Simulation summary

According to GGA-PBE, CoFe3B4 (Pm) (-2.4% biaxial strain in the (010) plane) has an a-axis lattice constant of 3.875 Å, a length of lattice vector b of 3.051 Å, a c-axis length of 5.240 Å, a crystal density of 7.229 g/cm^3, an average nearest-neighbor distance ⟨d_NN⟩ of 1.950 Å and a shortest B nearest-neighbour distance of 1.824 Å.